{"compound": "Ti10FeCo", "space_group": "I4/mmm", "method": "SevenNet-0 (machine-learned potential)", "arithmetic mean of the Voigt and Reuss shear moduli [GPa]": 22.14, "E_Hill [GPa]": 62.82, "second-order elastic constant C11 [GPa]": 163.0, "second-order elastic constant C12 [GPa]": 116.4, "second-order elastic constant C13 [GPa]": 121.6, "second-order elastic constant C33 [GPa]": 129.4}
{"compound": "Hg2Zn3Se3Te2", "space_group": "Cm, monoclinic", "method": "Stillinger-Weber (force field)", "arithmetic mean of the Voigt and Reuss shear moduli [GPa]": 24.10, "E_Hill [GPa]": 63.97, "ν_H": 0.327, "longitudinal wave velocity of the polycrystalline aggregate [km s⁻¹]": 3.736, "shear sound speed (polycrystalline) [km s⁻¹]": 1.895, "elastic-constant Debye temperature T_D [K]": 210.9}
{"compound": "Mg2CoCuO6", "space_group": "R3, rhombohedral", "method": "PET-OMat-S (machine-learned potential)", "arithmetic mean of the Voigt and Reuss shear moduli [GPa]": 60.39, "E_Hill [GPa]": 159.9, "second-order elastic constant C11 [GPa]": 247.8, "second-order elastic constant C12 [GPa]": 127.2, "second-order elastic constant C13 [GPa]": 100.9, "second-order elastic constant C33 [GPa]": 215.7}
{"compound": "YCuC", "space_group": "P42/mmc", "method": "PET-OMat-S (machine-learned potential)", "arithmetic mean of the Voigt and Reuss shear moduli [GPa]": 56.85, "E_Hill [GPa]": 147.0, "second-order elastic constant C11 [GPa]": 278.4, "second-order elastic constant C12 [GPa]": 48.36, "second-order elastic constant C13 [GPa]": 51.73, "second-order elastic constant C33 [GPa]": 211.3}
{"compound": "Ce2Rh3Al", "space_group": "R-3m", "system": "on the lattice of La2Rh3Al", "method": "r2SCAN", "remark": "doubtful", "arithmetic mean of the Voigt and Reuss shear moduli [GPa]": 37.35, "E_Hill [GPa]": 97.34, "second-order elastic constant C11 [GPa]": 161.5, "second-order elastic constant C12 [GPa]": 29.57, "second-order elastic constant C13 [GPa]": 47.45, "second-order elastic constant C33 [GPa]": 171.9}
{"compound": "MnPd3Ni12", "space_group": "P4/mmm, tetragonal", "method": "PET-OMat-S (machine-learned potential)", "arithmetic mean of the Voigt and Reuss shear moduli [GPa]": 80.88, "E_Hill [GPa]": 211.5, "second-order elastic constant C11 [GPa]": 248.8, "second-order elastic constant C12 [GPa]": 152.5, "second-order elastic constant C13 [GPa]": 149.4, "second-order elastic constant C33 [GPa]": 250.3}
{"compound": "Cs2InCl5", "space_group": "P4/mmm", "method": "PBEsol", "arithmetic mean of the Voigt and Reuss shear moduli [GPa]": 6.20, "E_Hill [GPa]": 15.82, "second-order elastic constant C11 [GPa]": 19.94, "second-order elastic constant C12 [GPa]": 2.02, "second-order elastic constant C13 [GPa]": 6.28}
{"compound": "BaCaO2", "space_group": "P4/mmm, tetragonal", "method": "rigid-ion Morse (force field)", "arithmetic mean of the Voigt and Reuss shear moduli [GPa]": 38.38, "E_Hill [GPa]": 97.63, "second-order elastic constant C11 [GPa]": 119.7, "second-order elastic constant C12 [GPa]": 69.01, "second-order elastic constant C13 [GPa]": 25.35, "second-order elastic constant C33 [GPa]": 163.5}
{"compound": "Cd3Hg2SSe4", "space_group": "R3m", "method": "MACE-MPA-0 (machine-learned potential)", "arithmetic mean of the Voigt and Reuss shear moduli [GPa]": 12.69, "E_Hill [GPa]": 34.43, "second-order elastic constant C11 [GPa]": 61.78, "second-order elastic constant C12 [GPa]": 31.03, "second-order elastic constant C13 [GPa]": 27.05, "second-order elastic constant C33 [GPa]": 66.65}
{"compound": "MoPd3", "space_group": "R-3m, rhombohedral", "method": "EAM (force field)", "arithmetic mean of the Voigt and Reuss shear moduli [GPa]": 32.83, "E_Hill [GPa]": 91.55, "second-order elastic constant C11 [GPa]": 202.6, "second-order elastic constant C12 [GPa]": 117.6, "second-order elastic constant C13 [GPa]": 106.7, "second-order elastic constant C33 [GPa]": 233.6}
{"compound": "Zr4CrMn3", "space_group": "P4/mmm", "method": "PET-OMat-S (machine-learned potential)", "arithmetic mean of the Voigt and Reuss shear moduli [GPa]": 38.95, "E_Hill [GPa]": 105.6, "second-order elastic constant C11 [GPa]": 204.7, "second-order elastic constant C12 [GPa]": 79.13, "second-order elastic constant C13 [GPa]": 81.13, "second-order elastic constant C33 [GPa]": 207.3}
{"compound": "Lu2CuN3", "space_group": "Immm", "method": "SevenNet-0 (machine-learned potential)", "arithmetic mean of the Voigt and Reuss shear moduli [GPa]": 83.04, "E_Hill [GPa]": 216.6, "ν_H": 0.304, "longitudinal wave velocity of the polycrystalline aggregate [km s⁻¹]": 5.273, "shear sound speed (polycrystalline) [km s⁻¹]": 2.799, "elastic-constant Debye temperature T_D [K]": 408.0}
{"compound": "InNi2Al", "space_group": "P4/mmm", "method": "SevenNet-l3i5 (machine-learned potential)", "arithmetic mean of the Voigt and Reuss shear moduli [GPa]": 28.07, "E_Hill [GPa]": 78.52, "second-order elastic constant C11 [GPa]": 153.1, "second-order elastic constant C12 [GPa]": 123.3, "second-order elastic constant C13 [GPa]": 113.2, "second-order elastic constant C33 [GPa]": 155.9}
{"compound": "BaAs", "space_group": "P-6m2", "method": "PBEsol", "arithmetic mean of the Voigt and Reuss shear moduli [GPa]": 16.53, "E_Hill [GPa]": 42.93, "second-order elastic constant C11 [GPa]": 67.33, "second-order elastic constant C12 [GPa]": 41.20, "second-order elastic constant C13 [GPa]": 15.19}
{"compound": "TiTa2Mo", "space_group": "Immm, orthorhombic", "method": "EAM (force field)", "arithmetic mean of the Voigt and Reuss shear moduli [GPa]": 70.72, "E_Hill [GPa]": 187.3, "ν_H": 0.324, "longitudinal wave velocity of the polycrystalline aggregate [km s⁻¹]": 4.715, "shear sound speed (polycrystalline) [km s⁻¹]": 2.405, "elastic-constant Debye temperature T_D [K]": 311.0}
{"compound": "Fe2CoPt3", "space_group": "P2/m, monoclinic", "method": "PET-OMat-S (machine-learned potential)", "arithmetic mean of the Voigt and Reuss shear moduli [GPa]": 87.03, "E_Hill [GPa]": 225.9, "ν_H": 0.298, "longitudinal wave velocity of the polycrystalline aggregate [km s⁻¹]": 4.473, "shear sound speed (polycrystalline) [km s⁻¹]": 2.400, "elastic-constant Debye temperature T_D [K]": 332.3}